Simulation summary

| formula | symmetry | system | theory | remark | result | experimental value |
|---|---|---|---|---|---|---|
| Fe3O4 | I41/amd | - | DFT-PBEsol | - | density of states within about 0.4 eV of the Fermi level 0.504 states/eV per atom; spin polarisation near the Fermi level -66.89 %; largest spin moment on one atom 3.481 μB | Fe3O4 (Fd-3m): ordered moment 4 μB (powder, for Fe, 298 K, A (tetrahedral) site, room temperature uncertain) |
| Mo2STe3 | P3m1, no. 156 | antimony atom occupying a tellurium lattice site (site 3 of 3), 16.7% Sb | hybrid DFT (HSE06) | doubtful: the moment doesn't fit the electron count, so bands are partly filled on this k-mesh | computed gap between filled and empty levels 0.000 eV; net spin moment of the cell 0.516 μB; largest spin moment on one atom 0.308 μB | - |
| Al3B5N8 | Cm, no. 8 | neutral boron antisite on the aluminum site (site 2 of 3), 32-atom cell, from the pure elements | DFT-PBEsol | - | formation energy -0.27 eV | - |
| Cd3S2Se | P3m1, no. 156 | tellurium atom occupying a selenium lattice site (site 2 of 2), 1 in 6 | DFT-PBEsol | - | computed widest gap near the Fermi level 0.412 eV; computed gap between filled and empty levels 0.412 eV | - |
| HfZr4TaNbN7 | Cm, no. 8 | - | TPSS | - | density of states within about 0.4 eV of the Fermi level 0.332 states/eV per atom | - |
| Sn2Si3Ge5 | Cm, no. 8 | aluminum atom occupying a tin lattice site (site 2 of 2), 1 in 6 | AM05 | doubtful: it includes the strain energy of another functional's geometry | substitution energy 0.00 eV | - |
| Mn2RuPtP2 | Pmn21, no. 31 | (100)-oriented surface, 7.3 Å film | DFT-PBEsol | - | work function 4.88 eV | - |
| HCdOCl | P63mc, no. 186 | - | DFT (LDA) | - | computed widest gap near the Fermi level 2.224 eV; computed gap between filled and empty levels 2.224 eV | - |
| cubic RuTe2 | - | (001)-oriented surface, 9.7 Å film | DFT-PBE | - | electron affinity 4.31 eV | - |
| Cs2PtBr6 | - | (110)-oriented film, about 8 Å thick, with I for the outermost Br | DFT-PBEsol | - | mean distance to the nearest neighbour 2.773 Å; height between the outermost atoms 7.594 Å; distance from a replaced site to the nearest atom of the rest of the film 2.628 Å | - |
| Ge2BiSbTe5 | Cm, no. 8 | - | DFT-PBEsol | - | volume 30.5 Å³/atom | - |
| Mg2PCl | P-6m2, no. 187 | - | DFT-PBEsol | - | volume 22.4 Å³/atom | - |
| Hf2ZrS4Se2 | C2/m, no. 12 | - | PET-OMat-S+D3(BJ) (machine-learned potential) | - | bulk modulus 39 GPa | - |
| Sn2TeSSe2 | P2/m | sheet, 1 layer | hybrid DFT (HSE06) | - | computed band gap 0.00 eV | - |
| BaNi2As2 | C2/m, no. 12 | - | DFT-PBE | - | formation energy -0.66 eV/atom | - |
| rutile HfO2 | - | (001)-oriented surface, 6.4 Å film | HSE03 | - | electron affinity 2.04 eV | HfO2 (phase not stated): electron affinity 2.7 eV |